Within r2SCAN+rVV10, SrSnO2 (P4mm) (remark: doubtful: it includes the strain energy of another functional's geometry) is found to have an enthalpy of formation of -2.17 eV per atom.
IrWO₅ (Amm2) was studied in LDA, where its enthalpy of formation equals -1.78 eV per atom.
Within MACE-MPA-0 (machine-learned potential), PtRu₃Ge₂Si₂ (Amm2) is found to have an enthalpy of formation of -0.32 eV per atom.
Ge₂SiC (Cm) was studied in LAK (remark: doubtful: it includes the strain energy of another functional's geometry), where its enthalpy of formation equals 0.51 eV per atom.
PbTi₂HfO₆ (R32) was studied in PW91 (remark: doubtful: it includes the strain energy of another functional's geometry), where its enthalpy of formation equals -2.69 eV per atom.
Within PBEsol, ordered Ba₀.₅Ca₀.₅SnO₃ (Pm) is found to have an enthalpy of formation of -2.24 eV per atom.
MgHfBi₂ (R3̄m) was studied in LDA, where its enthalpy of formation equals -0.13 eV per atom.
Within PBEsol, YInGa2O6 (R3) (remark: doubtful: it includes the strain energy of another functional's geometry) is found to have an enthalpy of formation of -2.21 eV per atom.
Within PBE+U, MnFeP₂O₈ (Pmc2₁) is found to have an enthalpy of formation of -2.39 eV per atom.
ZnO (P63/mmc) was studied in vdW-DF, where its enthalpy of formation equals -1.42 eV per atom. Experiment gives ZnO (zincite, P63mc) a formation enthalpy of -348.3 kJ/mol (298 K).
Within r²SCAN, ordered ZrVGe₀.₅Si₀.₅ (P4mm) is found to have an enthalpy of formation of -0.79 eV per atom.
Within r²SCAN, InAl₂BAs₄ (P3m1) is found to have an enthalpy of formation of -0.21 eV per atom.
Co4Zr3Ge6 (I4/mmm) was studied in PBE, where its enthalpy of formation equals -0.52 eV per atom.
Au2Ag2SnSb (Pmm2) was studied in PBEsol, where its enthalpy of formation equals 0.01 eV per atom.
Within MACE-MPA-0 (machine-learned potential), Nb₃Te₄ (P6₃/m) is found to have an enthalpy of formation of -0.50 eV per atom.
NiSe (F-43m) was studied in PBEsol, where its enthalpy of formation equals -0.20 eV per atom. In the lab, NiSe (phase not stated) shows a formation enthalpy of -74.893 kJ/mol, or -0.38811 eV/atom.
Within PBEsol, Zn₆SSe₅ (P3m1) is found to have an enthalpy of formation of -0.69 eV per atom.
VWSe2Te2 (P3m1) was studied in SevenNet-0 (machine-learned potential) (remark: doubtful: it includes the strain energy of another functional's geometry), where its enthalpy of formation equals -0.43 eV per atom.
Cs₂ZnSeSO₆ (R3̄m) (R3̄m-type order, 100% pairs of dissimilar atoms) was studied in PBEsol, where its enthalpy of formation equals -1.49 eV per atom.
Within PBEsol, Ba2CaTi3O9 (Cmm2) is found to have an enthalpy of formation of -3.22 eV per atom.
Within PBE+U, GdPt₃B (P6/mmm) is found to have an enthalpy of formation of -0.74 eV per atom.
Within PBE+U, Gd₄Ni₂Sn₅ (C2/m) is found to have an enthalpy of formation of -0.65 eV per atom.
Within r²SCAN, Sn₃S₂Se (P3̄m1) is found to have an enthalpy of formation of -0.41 eV per atom.
Ge2Sb2Te5 (Cm) was studied in PBEsol, where its enthalpy of formation equals -0.06 eV per atom. As measured, Ge2Sb2Te5 (layered tetradymite-like, P-3m1) has a formation enthalpy of -96.16 kJ/mol (298 K, silver-saturated, extrapolated from 455-505 K, EMF of galvanic cells).